Calculated properties

crystal; system; theory; result
the product complex of the gas-phase protolysis Rh(C2H4)2(acac) + HI → Rh(C2H4)2I + Hacac; "singlet; Hacac: acetylacetone (enol), acac: acetylacetonate"; ωB97X-D3(BJ); "Rh-O distance (bond that the reaction breaks) 2.14 Å; Rh-O Mayer bond order (bond that the reaction breaks) 0.18; H-I distance (bond that the reaction breaks) 4.20 Å; H-I Mayer bond order (bond that the reaction breaks) 0.00; Rh-I distance (bond that the reaction forms) 2.63 Å; Rh-I Mayer bond order (bond that the reaction forms) 0.78"
gas-phase ligand exchange Rh(acac)(cod) + Al(CH3)2Cl → Rh(cod)Cl + Al(acac)(CH3)2; acac: acetylacetonate, cod: 1,5-cyclooctadiene; ωB97X-D3(BJ); "Rh-O distance (reacting bond in the first reactant) 2.05 Å; Rh-O Mayer bond order (reacting bond in the first reactant) 0.70; Hirshfeld charge on the Rh in the first reactant 0.34 e; Al-Cl distance (reacting bond in the second reactant) 2.11 Å; Al-Cl Mayer bond order (reacting bond in the second reactant) 1.14; Hirshfeld charge on the Al in the second reactant 0.58 e"
the gas-phase oxygen transfer Rh(MeCp) + N2O → RhO(MeCp) + N2; -; ωB97X-D3(BJ); "Rh-O distance (new bond in the first product) 1.71 Å; Rh-O Mayer bond order (new bond in the first product) 1.70; Hirshfeld charge on the Rh in the first product 0.36 e"
reactant complex of the gas-phase ligand exchange Rh(C2H4)2(acac) + AlCl3 → Rh(C2H4)2Cl + Al(acac)Cl2; "singlet; acac: acetylacetonate"; ωB97X-D3(BJ); "Rh-O distance (bond that the reaction breaks) 2.11 Å; Rh-O Mayer bond order (bond that the reaction breaks) 0.46; Al-Cl distance (bond that the reaction breaks) 2.14 Å; Al-Cl Mayer bond order (bond that the reaction breaks) 1.00; Rh-Cl distance (bond that the reaction forms) 2.86 Å; Rh-Cl Mayer bond order (bond that the reaction forms) 0.23"